DFT results

one-shot HSE06 on r2SCAN+rVV10 orbitals and geometries predicts that a free-standing (100) film of 8 cation layers cut from tetragonal (P42/nmc) ZrO2 (indexed on a 3.6 × 3.6 × 5.2 Å cell, with 1 × (O replaced by NH) on each face per 37 Å² cell) (remark: not checked against measurements; it may have no barrier to the lower form; only metastable) has a surface energy γ (mean of both faces, relative to the crystal and free NH3 and H2O at 0 K) of 1.87 J/m^2 and an energy measured from bulk monoclinic (P21/c) and reservoirs of free NH$_3$ and H$_2$O at 0 K of 642.5 meV per cation.
HSE06 on r2SCAN+rVV10 geometries gives an m-Hf$_{0.5}$Zr$_{0.5}$O$_2$ (100) slab in vacuum (P21/c, 6 cation layers) (alternating Hf/Zr layers, coverage of 2 H$_2$O per 27 Å² surface cell on each side) (remark: the same calculation in r2SCAN+rVV10 missed its lab check) a surface energy γ (mean of both faces, relative to the crystal and free H2O at 0 K) of -0.02 J/m^2 and a reaction energy per H$_2$O taken up by the bare film (negative if exothermic) of -1.489 eV.
LDA on r2SCAN+rVV10 geometries gives a free-standing (100) film of 5 cation layers cut from monoclinic (P21/c) HfO2 (bare) (remark: not checked against measurements) a surface energy γ (mean of both faces) of 2.29 J/m^2, an energy with respect to the bulk monoclinic (P21/c) phase of 778.7 meV per cation and a size of the vacuum-level shift from one face to the other of 0.21 eV.